Calculated properties

1. Cu2O [Pn-3m], +1.5% uniaxial strain along [001]: MACE-MPA-0+D3(BJ) (machine-learned potential) energy relative to the unstrained structure 0.271 meV/atom, uniaxial stress (+ tensile, − compressive) 0.454 GPa
2. YInN2 [#123], -2% uniaxial strain along [110]: PBE energy relative to the unstrained structure 4.382 meV/atom, uniaxial stress (+ tensile, − compressive) -4.985 GPa
3. GaAlN2 [#123], +1.6% biaxial strain in the (001) plane, other dimensions held: SevenNet-0 (machine-learned potential) energy relative to the unstrained structure 8.490 meV/atom, mean in-plane stress (negative in compression) 9.044 GPa
4. calcium difluoride [#225], +1% biaxial strain in the (001) plane, other dimensions held: PET-MAD-S 1.6+D3(BJ) (machine-learned potential) energy relative to the unstrained structure 1.654 meV/atom, mean in-plane stress (negative in compression) 1.973 GPa
5. CdHg2Te3 [#5], +3% uniaxial strain along [100]: r2SCAN energy relative to the unstrained structure 2.665 meV/atom, uniaxial stress (+ tensile, − compressive) 0.883 GPa
6. CdSnSi2O7 [#5], -0.75% biaxial strain in the (001) plane: MACE-MPA-0 (machine-learned potential) energy relative to the unstrained structure 0.863 meV/atom, mean in-plane stress (negative in compression) -1.493 GPa
7. L10 AuCu [P4/mmm], -2% biaxial strain in the (001) plane: EAM (force field) (remark: doubtful: it relaxed to a cell whose proportions differ from the given one's by over 8%) energy relative to the unstrained structure 2.813 meV/atom, mean in-plane stress (negative in compression) -1.741 GPa
8. tetragonal ZrOS [P4/nmm], -3% uniaxial strain along [110]: PET-OMAD-S (machine-learned potential) energy relative to the unstrained structure 10.29 meV/atom, uniaxial stress (+ tensile, − compressive) -8.530 GPa
9. La5YO9 [#146], +3.6% biaxial strain in the (0001) plane: SevenNet-0 (machine-learned potential) energy relative to the unstrained structure 23.72 meV/atom, mean in-plane stress (negative in compression) 6.081 GPa
10. BiNbSe4, nanosheet, -1.5% uniaxial strain in its plane, at right angles to a shortest lattice vector: LDA energy relative to the unstrained structure 2.117 meV/atom, 2D uniaxial stress σ (positive in tension) -0.903 N/m
11. Hg2SeTe [#160], -1% uniaxial strain along [0001]: PBE energy relative to the unstrained structure 0.618 meV/atom, uniaxial stress (+ tensile, − compressive) -0.509 GPa
12. MgZn3O4 [#156], +1% uniaxial strain along [0001]: PBEsol energy relative to the unstrained structure 0.443 meV/atom, uniaxial stress (+ tensile, − compressive) 1.329 GPa
13. Mn3SnC [Pm-3m], +2% biaxial strain in the (001) plane: PET-OMat-S (machine-learned potential) energy relative to the unstrained structure 6.791 meV/atom, mean in-plane stress (negative in compression) 3.878 GPa
14. GST-124 [#166], +2% uniaxial strain along [1-100], other dimensions held: SevenNet-l3i5 (machine-learned potential) energy relative to the unstrained structure 1.326 meV/atom, uniaxial stress (+ tensile, − compressive) 0.719 GPa
15. ScNbC2 [#166], -0.5% biaxial strain in the (0001) plane: AM05 (remark: doubtful: it includes the strain energy of another functional's geometry) energy relative to the unstrained structure -1.675 meV/atom
16. In3GaN4 [P3m1], +3.6% biaxial strain in the (10-10) plane: CHGNet 0.3.0 (machine-learned potential) energy relative to the unstrained structure 18.24 meV/atom, mean in-plane stress (negative in compression) 5.414 GPa